Simulation summary

Q: What does r²SCAN+rVV10 give for bis(ethylcyclopentadienyl)ruthenium adsorbed on a full inhibitor layer of 1,2-ethanedithiol (bound by ethanedithiol → C2H5S2* + ½ H2; 3.4 per nm²), less one molecule per cell, on TiN (100), bare (in-plane cell area 1.78 nm²) (remark: the reference layer relaxed to a lower form)?
A: The d(C_ads–Ti_surf), shortest is 2.83 Å, the h(Ru) of the precursor above the uppermost heavy atom of the unperturbed layer is 0.9 Å and the sum of the Bader net atomic charges over the adsorbed molecule is -0.06 e.